Calculated properties

With BKS (force field), we obtain for low cristobalite (SiO2) (ε_biax = +3.6% in the (001) plane) a ΔE vs. the undeformed cell of 7.435 meV/atom and a mean in-plane stress (negative in compression) of 2.227 GPa. Calculations on Sc2GeSiO7 (Cm, #8) (ε_biax = -1.6% in the (001) plane) with r2SCAN+rVV10 yield a volume per atom of 12 A^3/atom.